compound, system, functional, remark, effective coordination number of Nd, largest displacement of Nd from its ideal site [Å], mean bond length of Ti [Å], shortest bond of Ti [Å], effective coordination number of Ti, largest displacement of Ti from its ideal site [Å]
SrTiO₃-based perovskite alloy with 4 Nd on the Sr sublattice and 4 Al on the Ti sublattice per 8 formula units, "single special quasi-random cell, stress-free bulk, Cc", r2SCAN+rVV10, not checked against measurements, 10.1, 0.17, 1.940, 1.910, 6, 0.03